## CaBiGaO5 [C2/c]
DFT (r2SCAN) results
distance between the nearest gallium and oxygen atoms: 1.84 Å
distance between the nearest bismuth and oxygen atoms: 2.07 Å
distance between the nearest calcium and oxygen atoms: 2.30 Å

## Zr5Ru6Sb [Immm]
DFT (r2SCAN) results
distance between the nearest zirconium and ruthenium atoms: 2.78 Å
distance between the nearest ruthenium and antimony atoms: 2.81 Å

## IrPtZnAl [P4mm]
DFT (r2SCAN) results
distance between the nearest iridium and aluminum atoms: 2.57 Å
distance between the nearest iridium and zinc atoms: 2.63 Å
distance between the nearest platinum and aluminum atoms: 2.63 Å

## NbMoNi14 [P4/mmm]
DFT (r2SCAN) results
distance between nearest nickel atoms: 2.46 Å
distance between the nearest molybdenum and nickel atoms: 2.52 Å
distance between the nearest niobium and nickel atoms: 2.53 Å

## V5Cr4 [I4/mmm]
DFT (r2SCAN) results
distance between the nearest vanadium and chromium atoms: 2.50 Å

## AmScSb [P4/nmm]
r2SCAN+rVV10 results
distance between the nearest scandium and antimony atoms: 3.00 Å
distance between the nearest americium and antimony atoms: 3.26 Å

## Ba3Sr4Mg [P4/mmm]
DFT (r2SCAN) results
distance between the nearest strontium and magnesium atoms: 3.65 Å
distance between nearest strontium atoms: 4.16 Å
distance between nearest barium atoms: 4.25 Å

## Mg14CrBi [Amm2]
DFT (r2SCAN) results
distance between nearest magnesium atoms: 3.10 Å
distance between the nearest magnesium and chromium atoms: 3.12 Å
distance between the nearest magnesium and bismuth atoms: 3.15 Å

## La4Mg3Ir2 [P2/m]
DFT (r2SCAN) results
distance between the nearest lanthanum and iridium atoms: 2.80 Å
distance between the nearest magnesium and iridium atoms: 3.00 Å

## YCo2Al5 [Immm]
DFT (r2SCAN) results
distance between the nearest cobalt and aluminum atoms: 2.26 Å
distance between the nearest yttrium and cobalt atoms: 3.13 Å

## C15H14N2 [Fdd2]
r2SCAN+rVV10 results
distance between the nearest carbon and hydrogen atoms: 1.08 Å
distance between the nearest carbon and nitrogen atoms: 1.16 Å
distance between nearest carbon atoms: 1.38 Å

## Cu3SiS4 [I-42m]
DFT (r2SCAN) results
distance between the nearest silicon and sulfur atoms: 2.15 Å
distance between the nearest copper and sulfur atoms: 2.27 Å

## C16H16N2O4Se [C2/c]
r2SCAN+rVV10 results
distance between the nearest carbon and hydrogen atoms: 1.08 Å
distance between the nearest hydrogen and oxygen atoms: 1.08 Å
distance between the nearest carbon and oxygen atoms: 1.23 Å
distance between the nearest carbon and nitrogen atoms: 1.33 Å
distance between nearest carbon atoms: 1.35 Å
distance between the nearest carbon and selenium atoms: 1.95 Å

## BaAuAl3 [I4mm]
DFT (r2SCAN) results
distance between the nearest gold and aluminum atoms: 2.64 Å
distance between the nearest barium and aluminum atoms: 3.41 Å

## C4H16Ga2MnN4S4 [C2/c]
r2SCAN+rVV10 results
distance between the nearest nitrogen and hydrogen atoms: 1.02 Å
distance between the nearest hydrogen and carbon atoms: 1.09 Å
distance between the nearest nitrogen and manganese atoms: 2.25 Å
distance between the nearest gallium and sulfur atoms: 2.28 Å

## PbCuPdF6 [C2]
r2SCAN+U results
distance between the nearest copper and fluorine atoms: 1.88 Å
distance between the nearest palladium and fluorine atoms: 1.97 Å
distance between the nearest lead and fluorine atoms: 2.34 Å

## RbNaNpCl6 [P-31c]
r2SCAN+U results
distance between the nearest neptunium and chlorine atoms: 2.62 Å
distance between the nearest sodium and chlorine atoms: 2.80 Å
distance between the nearest rubidium and chlorine atoms: 3.30 Å

## C12H10CoN8 [P-1]
r2SCAN+rVV10 results
distance between the nearest carbon and hydrogen atoms: 1.08 Å
distance between nearest nitrogen atoms: 1.15 Å
distance between the nearest carbon and nitrogen atoms: 1.34 Å
distance between the nearest cobalt and nitrogen atoms: 2.08 Å

## Y3Co3Al [Cmcm]
DFT (r2SCAN) results
distance between nearest cobalt atoms: 2.31 Å
distance between the nearest cobalt and aluminum atoms: 2.48 Å
distance between the nearest yttrium and cobalt atoms: 2.81 Å

## C4H14Cl2N2OV [C2/c]
r2SCAN+rVV10 results
distance between the nearest nitrogen and hydrogen atoms: 1.02 Å
distance between the nearest hydrogen and carbon atoms: 1.09 Å
distance between the nearest vanadium and oxygen atoms: 1.59 Å
distance between the nearest vanadium and chlorine atoms: 2.30 Å

## K2Pt [Fm-3m]
DFT (r2SCAN) results
distance between the nearest potassium and platinum atoms: 3.27 Å

## Y6RhSe3S2 [C2/m]
DFT (r2SCAN) results
distance between the nearest yttrium and rhodium atoms: 2.72 Å
distance between the nearest yttrium and sulfur atoms: 2.75 Å
distance between the nearest yttrium and selenium atoms: 2.89 Å

## V5Mo6Al [Cmmm]
DFT (r2SCAN) results
distance between nearest vanadium atoms: 2.60 Å
distance between the nearest vanadium and molybdenum atoms: 2.61 Å
distance between the nearest molybdenum and aluminum atoms: 2.68 Å

## Pd3AuZn4 [P4/mmm]
DFT (r2SCAN) results
distance between the nearest palladium and zinc atoms: 2.63 Å
distance between the nearest gold and zinc atoms: 2.76 Å

## ordered Hf0.5Zr0.5Cu [P4/mmm]
DFT (r2SCAN) results
distance between the nearest hafnium and copper atoms: 2.74 Å
distance between the nearest zirconium and copper atoms: 2.89 Å

## Pd9AuIn2 [P4/mmm]
DFT (r2SCAN) results
distance between the nearest palladium and indium atoms: 2.80 Å
distance between nearest palladium atoms: 2.80 Å
distance between the nearest palladium and gold atoms: 2.81 Å

## CeB12H12 [P31c]
DFT (r2SCAN) results
distance between the nearest boron and hydrogen atoms: 1.20 Å
distance between the nearest cerium and hydrogen atoms: 2.56 Å

## Ni5PdGa2 [Pbam]
DFT (r2SCAN) results
distance between the nearest nickel and gallium atoms: 2.47 Å
distance between nearest nickel atoms: 2.49 Å
distance between the nearest nickel and palladium atoms: 2.56 Å

## Mn3O4F2 [P1]
r2SCAN+U results
distance between the nearest manganese and oxygen atoms: 1.79 Å
distance between the nearest manganese and fluorine atoms: 1.91 Å

## NaVI4 [P-1]
r2SCAN+U+rVV10 results
distance between the nearest vanadium and iodine atoms: 2.76 Å
distance between the nearest sodium and iodine atoms: 3.10 Å

## RhIr [R-3m]
DFT (r2SCAN) results
distance between the nearest rhodium and iridium atoms: 2.70 Å

## Li4SmDy3S8 [R-3m]
DFT (r2SCAN) results
distance between the nearest lithium and sulfur atoms: 2.71 Å
distance between the nearest dysprosium and sulfur atoms: 2.73 Å
distance between the nearest samarium and sulfur atoms: 2.78 Å